Computed values

NiCuAl2 (Fm-3m), (110) surface, 8.2 Å film by r²SCAN -> mean distance to the nearest neighbour 2.471 Å, distance between the film's outermost nuclei 6.311 Å, shortest distance between two atoms 2.414 Å
(101̄0) MAX-phase V₂GaC surface, 10.0 Å thick by r²SCAN -> mean distance to the nearest neighbour 2.146 Å, distance between the film's outermost nuclei 9.130 Å, shortest distance between two atoms 1.944 Å
(001) Ta₄WC₅ surface (I4/mmm), 11.0 Å thick by r²SCAN -> mean distance to the nearest neighbour 2.156 Å, distance between the film's outermost nuclei 8.973 Å, shortest distance between two atoms 2.089 Å
(112̄0) Hf₂CSb surface (R3̄m), 8.5 Å thick by r²SCAN -> mean distance to the nearest neighbour 2.414 Å, distance between the film's outermost nuclei 7.621 Å, shortest distance between two atoms 2.158 Å